DFT results

With optB88-vdW//rev-vdW-DF2, we obtain for the reaction SiHOC(CH3)(CHC(CH3)(O))* → acac* + SiH* on Mo(111) (acac: acetylacetonate) (remark: the same calculation in rev-vdW-DF2 missed its lab check; the barrier may be far too high, as the path may not begin at the reactant's lowest pose; no saddle, as the path falls straight to the products) an energy of the proposed path's top above the adsorbed reactant of 0.43 eV.
With RPBE//rev-vdW-DF2, we obtain for loss of one H from SiH$_{3}$OC(CH$_{3}$)(CHC(CH$_{3}$)(O))* to form SiH$_{2}$OC(CH$_{3}$)(CHC(CH$_{3}$)(O))* and H* on iridium (111) (remark: a lower, chelated state may have been missed; the barrier may be far too high, as the path may not begin at the reactant's lowest pose; it probably has a faster way to split; no saddle was found on the path; further bonds break past the saddle; the reactant is unbound in this method, so this means little; the top lies below the separated reactants or products) an energy of the proposed path's top above the adsorbed reactant of -0.24 eV.
With RPBE//rev-vdW-DF2, we obtain for the reaction Ru(CH3C(O)CHC(CH2)O)(acac)(CO)2* → Ru(acac)(CO)2* + CH3C(O)CHC(CH2)O* on Ru(0001) (acac: acetylacetonate) (remark: no saddle, as the path falls straight to the products) an energy of the proposed path's top above the adsorbed reactant of 0.61 eV.
Calculations on Mo(OH)Cl$_{4}$* → MoCl$_{4}$* + OH* on Si-terminated tetragonal MoSi$_{2}$(112) with r2SCAN+rVV10//rev-vdW-DF2 (remark: the same calculation in rev-vdW-DF2 missed its lab check; no saddle was found on the path; further bonds break past the saddle) yield an energy of the proposed path's top above the adsorbed reactant of 0.00 eV.
With optB88-vdW//rev-vdW-DF2, we obtain for the reaction CuCl* → Cu* + Cl* on Al-terminated θ-CuAl2(001) (remark: the same calculation in rev-vdW-DF2 missed its lab check; the surface itself rearranges; no saddle, as the path falls straight to the products) an energy of the proposed path's top above the adsorbed reactant of 0.16 eV and an energy of the proposed path's top relative to the gas-phase reactant of -3.18 eV.
Calculations on the reaction SiClF2* → SiF2* + Cl* on Si-terminated C49-TiSi2(021) (axes a < c < b) with RPBE//rev-vdW-DF2 (remark: no saddle was found on the path) yield an energy of the proposed path's top above the adsorbed reactant of 0.41 eV.